Computed values

Zr-Pt-Zn compound Zr4PtZn (space group #12), uniaxial strain ∥ [100]: +2% by GGA-PBEsol => density of states N(E) averaged over approximately E_F ± 0.2 eV 0.701 states/eV per atom, strain energy per atom 1.475 meV/atom, σ (uniaxial, tension positive) 1.240 GPa
Hf3ZrC2N2 (space group #12) by GGA-PBE => density of states N(E) averaged over approximately E_F ± 0.2 eV 0.239 states/eV per atom
Al-Rh-Cu compound AlRhCu2 (space group #10), lattice fixed to that of AlAgCu2 by AM05 => density of states N(E) averaged over approximately E_F ± 0.2 eV 0.500 states/eV per atom, ⟨v_F⟩ 4.502 10⁵ m/s
MgAlCH (space group #123), uniaxial strain ∥ [110]: +1.5%, transverse dimensions constant by r²SCAN => density of states N(E) averaged over approximately E_F ± 0.2 eV 0.069 states/eV per atom, strain energy per atom 1.405 meV/atom, σ (uniaxial, tension positive) 3.144 GPa
ZrN (zirconium nitride) (space group #225), lattice fixed to that of TiN by GGA-PBEsol => density of states N(E) averaged over approximately E_F ± 0.2 eV 0.252 states/eV per atom, ⟨v_F⟩ 12.37 10⁵ m/s, arithmetic mean of the Voigt and Reuss shear moduli 257.3 GPa, E_Hill 684.2 GPa, elastic stiffness constant C11 1512 GPa, elastic stiffness constant C12 247.6 GPa [lab value: unstrained ZrN (cubic rocksalt, Fm-3m): shear modulus 157 GPa; unstrained ZrN (fcc, Fm-3m): Young's modulus 510 GPa]
Cr3S4 (chromium sulfide), sheet, lattice fixed to that of Cr3Se4 by GGA-PBEsol => density of states N(E) averaged over approximately E_F ± 0.2 eV 0.499 states/eV per atom, spin polarisation near the Fermi level 94.45 %, largest atomic spin magnetic moment 3.168 μ_B
HfCrTiN3 (hafnium chromium titanium nitride) (space group #44) by r²SCAN => density of states N(E) averaged over approximately E_F ± 0.2 eV 0.297 states/eV per atom, spin polarisation near the Fermi level -23.69 %, largest atomic spin magnetic moment 2.686 μ_B
ordered CoGe0.5Si0.5 (space group #123), under 8 GPa by BLYP => density of states N(E) averaged over approximately E_F ± 0.2 eV 0.578 states/eV per atom, ⟨v_F⟩ 3.555 10⁵ m/s, spin polarisation near the Fermi level -7.36 %, largest atomic spin magnetic moment 0.435 μ_B